formula	symmetry	functional	result
trigonal TlAsTeO₆	P312, No. 149	r²SCAN + SOC	valence-band spin splitting 0.00 meV; spin-orbit-induced spin splitting in the conduction band 0.00 meV
monoclinic C₃H₅CuIN₃S	P2₁/c, No. 14	r²SCAN + SOC	valence-band spin splitting 0.00 meV; valence-band spin-splitting constant 0.00 eV Å; spin-orbit-induced spin splitting in the conduction band 0.00 meV; spin-splitting coefficient α for conduction electrons 0.00 eV Å